Calculated properties

1. cubic GaP(100)/tetragonal BiOCl(001) interface: r2SCAN+rVV10 with HSE06 band edges VBO (GaP relative to BiOCl) 3.08 eV, CBO (GaP relative to BiOCl) 1.93 eV
2. Hf(0001) on a Sr-ended SrHfO3(010) substrate: r2SCAN+rVV10 interfacial separation 2.52 angstrom
3. cubic SrCl2(111) grown on cubic PbS(100), fit 2: r2SCAN+rVV10 work of separation W_sep 0.310 J/m^2, shortest interatomic distance across the interface 3.04 angstrom, interfacial dipole 0.0384 eV
4. GaAs0.5Sb0.5/AlAs heterojunction on In0.525Ga0.475P(001): HSE06 with spin–orbit coupling CBO (AlAs relative to GaAs0.5Sb0.5) -0.116 eV, VBO (GaAs0.5Sb0.5 relative to AlAs) 1.24 eV, calculated band gap E_g of GaAs0.5Sb0.5 0.863 eV, calculated band gap E_g of AlAs 1.98 eV
5. P42/mnm MgF2(100) on P4/nmm LaOBr(001): r2SCAN+rVV10 with HSE06 band edges VBO (MgF2 relative to LaOBr) -3.47 eV, CBO (MgF2 relative to LaOBr) 1.13 eV
6. cubic NaCl(100) grown on hexagonal SrP(10-10): r2SCAN+rVV10 work of separation W_sep 0.580 J/m^2, shortest interatomic distance across the interface 2.74 angstrom, interfacial dipole -0.804 eV
7. IrO2(110)–1L PdSe2 interface: r2SCAN+rVV10 unrelaxed interfacial cleavage energy 0.957 J/m^2, interfacial spacing 1.74 angstrom, contact work function 6.04 eV, shift of the vacuum level caused by the 2D overlayer -0.959 eV
8. V(110) on an AlF3(01−12) substrate: r2SCAN+rVV10 interfacial separation 1.42 angstrom
9. B1 LiF(100) grown on layered LiNbO2(0001): r2SCAN+rVV10 work of separation W_sep 0.706 J/m^2, shortest interatomic distance across the interface 1.81 angstrom, interfacial dipole 0.747 eV
10. cubic ThO2(111) covered by bct In(101): r2SCAN+rVV10 with HSE06 band edges (remark: this method failed a lab check: a barrier's change between two metals on one substrate) n-type SBH 2.39 eV, p-type SBH 3.64 eV
11. cubic LiBr(100) grown on orthorhombic Bi2S3(100): r2SCAN+rVV10 work of separation W_sep 0.303 J/m^2, shortest interatomic distance across the interface 2.55 angstrom, interfacial dipole 0.188 eV
12. tetragonal MgF2(110) grown on monoclinic SrGeO3(10-1): r2SCAN+rVV10 work of separation W_sep 0.761 J/m^2, shortest interatomic distance across the interface 1.96 angstrom, interfacial dipole 0.647 eV
13. P-3m1 Ta2C(10-10) on F-43m BAs(100), fit 2: r2SCAN+rVV10 (remark: this method failed a lab check: work of separation) work of separation W_sep 3.32 J/m^2
14. Fm-3m CaF2(111) on Pnma Ca3SiO(110), fit 3: r2SCAN+rVV10 with HSE06 band edges VBO (CaF2 relative to Ca3SiO) -7.81 eV, CBO (CaF2 relative to Ca3SiO) 1.13 eV
15. cubic YSb(100) grown on cubic CaO(100): r2SCAN+rVV10 (remark: this method failed a lab check: work of separation) work of separation W_sep 0.614 J/m^2
16. Ni(001) on a LiNbO3(11−20) substrate: r2SCAN+rVV10 interfacial separation 1.56 angstrom
17. amorphous SiO2/HfO2 with an oxide layer of 75% Ba and 25% P: DFT-r2SCAN (remark: a learned potential made the glass) increase in stack thickness 3.25 angstrom, energy per cation relative to the crystalline oxide -1.67 eV
18. Lu–SiGe(100) interface: DFT-r2SCAN interfacial energy γ -2.91 J/m^2
19. hexagonal BN(0001) covered by tetragonal MoSi2(110): r2SCAN+rVV10 with HSE06 band edges (remark: this method failed a lab check: a barrier's change between two metals on one substrate) n-type SBH 2.39 eV, p-type SBH 3.12 eV
20. La5Si3Br (P63/mcm): r2SCAN+rVV10 volume per atom 28 Å^3/atom
21. cubic LaZn(110) grown on cubic CaS(100): r2SCAN+rVV10 shortest interatomic distance across the interface 2.99 angstrom, interfacial dipole 0.929 eV
22. hexagonal Tm(0001) grown on 4H SiC(0001)A: r2SCAN+rVV10 (remark: this method failed a lab check: work of separation) work of separation W_sep 4.92 J/m^2
23. NaSbO3/BiAlO3 heterojunction on CaTiO3(001): a dielectric-dependent hybrid with spin–orbit coupling (remark: this method failed a lab check: barrier for electrons) CBO (BiAlO3 relative to NaSbO3) 0.624 eV
24. body-centered cubic W(110) grown on hexagonal BeO(11-20): r2SCAN+rVV10 shortest interatomic distance across the interface 2.21 angstrom, interfacial dipole 1.37 eV